Simulation summary

Calculations on tetragonal Mg$_2$VRh$_3$ [P4/mmm] with r²SCAN yield a bulk resistivity times mean free path along the axis where the product is largest of 33.5 ×10⁻¹⁶ Ω m².
With r²SCAN+rVV10, we obtain for orthorhombic Ca$_{11}$InSb$_9$ [Iba2] an electron effective mass along b of 0.81 m_e, an electron effective mass along [001] of 1.5 m_e and a m$_e$* along a of 6.6 m_e.